We ran DFT (PBE) on Ta2Nb3N5 in P-6m2 (+2.4% biaxial strain in the (0001) plane, other dimensions held) (remark: doubtful) and found that its electronic density of states near the Fermi level (within about 0.2 eV) is 0.090 states/eV per atom.